DFT results

DFT-HSE06 gives ScSe2Br2 (space group P-1, triclinic) a computed lowest direct bandgap of 2.06 eV and a bandgap calculated with spin–orbit coupling (SOC) of 1.88 eV. DFT-r2SCAN gives K2CuHgF6 (space group I4/m, tetragonal) a computed lowest direct bandgap of 1.48 eV and a bandgap calculated with spin–orbit coupling (SOC) of 1.21 eV. DFT-r2SCAN gives TiRuZn (space group I4mm, tetragonal) a computed lowest direct bandgap of 0.74 eV. DFT-HSE06 predicts that Rb2TbErTe4 (space group P2/m, monoclinic) (remark: 4f levels left out) has a computed lowest direct bandgap of 1.94 eV. DFT-HSE06 predicts that EuPtBr6 (space group C2/c, monoclinic) has a computed lowest direct bandgap of 0.99 eV. DFT-HSE06 predicts that Fr2CaAt4 (space group I4/mmm) has a computed lowest direct bandgap of 3.78 eV, a bandgap calculated with spin–orbit coupling (SOC) of 2.83 eV and a computed Eg^dir (with SOC) of 2.83 eV. DFT-HSE06 predicts that Rb2TlZnCl5 (space group I4/mcm, tetragonal) has a computed lowest direct bandgap of 5.18 eV, a bandgap calculated with spin–orbit coupling (SOC) of 4.74 eV and a computed Eg^dir (with SOC) of 4.74 eV. DFT-HSE06 gives K2Na3TlCl6 (space group C2/m) a computed lowest direct bandgap of 5.02 eV, a bandgap calculated with spin–orbit coupling (SOC) of 4.38 eV and a computed Eg^dir (with SOC) of 4.76 eV. DFT-HSE06 gives CaMg2(PO4)2 (space group P-3, trigonal) a computed lowest direct bandgap of 6.82 eV and a bandgap calculated with spin–orbit coupling (SOC) of 6.81 eV. DFT-HSE06 gives C10H16ClN2S4Sb (space group P-1, triclinic) a computed lowest direct bandgap of 3.63 eV, a bandgap calculated with spin–orbit coupling (SOC) of 3.55 eV and a computed Eg^dir (with SOC) of 3.60 eV. r2SCAN+rVV10 predicts that BaCdSiSe4 (space group Ama2, orthorhombic) has a computed lowest direct bandgap of 2.52 eV. DFT-HSE06 predicts that C12H12CdO6 (space group C2/c, monoclinic) has a computed lowest direct bandgap of 3.13 eV and a bandgap calculated with spin–orbit coupling (SOC) of 3.13 eV. DFT-HSE06 predicts that Ba2Cu2Cm2Ti2O11 (space group P4/mmm, tetragonal) has a computed lowest direct bandgap of 2.68 eV. r2SCAN+U+rVV10 gives Rb3Mn2I2Cl5 (space group I4/mmm) a computed lowest direct bandgap of 4.25 eV and a bandgap calculated with spin–orbit coupling (SOC) of 3.95 eV. DFT-HSE06 predicts that KInCr2O8 (space group R-3, rhombohedral) has a computed lowest direct bandgap of 4.11 eV and a bandgap calculated with spin–orbit coupling (SOC) of 4.05 eV. DFT-HSE06 gives C11H11Br2NO5 (space group P-1, triclinic) a computed lowest direct bandgap of 3.10 eV and a bandgap calculated with spin–orbit coupling (SOC) of 3.01 eV.